Sb2SeTe2, 2D form, under an in-plane biaxial strain of +4.8% | PW91 | E_strain 32.60 meV per atom | mean in-plane 2D stress (positive = tensile) 3.211 N/m
N11Si6Y3 (P4bm, tetragonal) | DFT (PBEsol) | calculated Eg 3.0 eV
TaVMoSi6 (P2), at 3 GPa | DFT (PBE) | longest V–neighbour distance in the first coordination sphere 2.764 Å | volume strain εV -1.556 %
GaS (P6_3/mmc, hexagonal), initialized in the NiAs-type phase | r2SCAN+D3(BJ) (remark: doubtful) | relative energy vs. the P-6m2 polymorph 369.2 meV per atom
HgPb5S3Te3 (P3m1, trigonal) | DFT-LDA | volume 36 Å3/atom
B2Co3Zr (P6/mmm, hexagonal), under uniaxial strain of +2% in the [11-20] direction, other dimensions fixed | r2SCAN meta-GGA | minimum optical phonon frequency ω_min at the Γ point (imaginary modes negative) 146.5 cm^-1
Fe2Mn2Ni5Pt (P4mm, tetragonal), +1% [001] uniaxial strain | DFT (PBEsol) | net spin moment 1.6 Bohr magnetons per atom
Ga5In2P7 (R3m, rhombohedral), -0.75% (0001) biaxial strain | DFT (PBE) | electron effective mass 0.09 m_0
Pb2HfTiO6 (P4mm), -0.5% uniaxial strain along [001] | DFT (PBEsol) | unit-cell parameter a 5.637 Å | c-axis length 4.167 Å | calculated density 9.238 g/cm3 | average nearest-neighbor distance 2.046 Å | shortest center-to-vertex distance in the Hf coordination polyhedron 1.987 Å | longest Hf–neighbour distance in the first coordination sphere 2.180 Å
SSeSn (Cm, monoclinic), Cm-type order, 50% pairs of dissimilar atoms | PBE+D3(BJ) | ΔEf -0.4 eV per atom
GeSb2SeTe3 (R3m, rhombohedral), -2.4% [0001] uniaxial strain | DFT (PBEsol) (remark: doubtful) | electronic density of states near the Fermi level (within about 0.2 eV) 0.325 states/eV per atom
ordered Sn1.5Ge1.5N4 (R-3m, rhombohedral) | DFT (PBEsol) | unit-cell parameter a 6.098 Å | c-axis length 15.11 Å | calculated density 7.023 g/cm3 | average nearest-neighbor distance 2.038 Å | shortest center-to-vertex distance in the Ge coordination polyhedron 2.018 Å | longest Ge–neighbour distance in the first coordination sphere 2.059 Å